Na2Sb4O7 [C2/c], interstitial H by HSE06 hybrid DFT → transition level (+/-) above E_v 2.77 eV, transition level (+/-) below E_c 1.27 eV
monoclinic Cu₂In₂SeS₃ [C2], (001) face, terminated by S over In, from the bulk band edges by HSE06 hybrid DFT → ionization potential (IP) 5.88 eV
hexagonal YZn₃N₃ [P6₃/mmc], Er substituting for Y, Δμ from equilibrium with the host's decomposition products by r2SCAN with HSE06 band edges → defect formation energy ΔH_D,q (q = 0, E_F = E_V) 0.04 eV
orthorhombic La₂Ir₃Sb₄ [Pnma], (001) face, terminated by La over IrSb₂ by r2SCAN meta-GGA → work function Φ 3.84 eV